## wurtzite cadmium sulfide in P63mc, No. 186, sheared by +0.75% between the [0001] and [1-100] axes
PBEsol results
lowest ω_opt(Γ) (< 0 if imaginary): 43.93 cm⁻¹
orientation-averaged phonon thermal conductivity at 300 K: 12.94 W m⁻¹ K⁻¹
in-plane (⊥ c) lattice thermal conductivity at 300 K: 12.77 W m⁻¹ K⁻¹
lattice thermal conductivity in the c direction at 300 K: 13.27 W m⁻¹ K⁻¹
mean phonon thermal conductivity κph at 300 K, excluding phonon-isotope scattering: 13.57 W m⁻¹ K⁻¹
experiment: unstrained CdS (P63mc): thermal conductivity 0.2 W/(cm K) (300 K); unstrained CdS (greenockite, P63mc): thermal conductivity 14 W/(m K) (in the basal plane); unstrained CdS (wurtzite, P63mc): thermal conductivity 0.2 W/(cm K) (along c)

## half-Heusler ZrRuTe
HSE06 results
calculated minimum vertical band gap: 1.739 eV

## LaZr2Ir2 in I4/mmm, No. 139, with the lattice vectors of LaTa2Ir2
r2SCAN results
calculated band gap Eg: 0.00 eV

## Sn6Se5Te in C2/m, No. 12
r2SCAN results
remark: without LO-TO splitting
highest phonon wavenumber at q = 0 (without LO–TO splitting): 134 cm⁻¹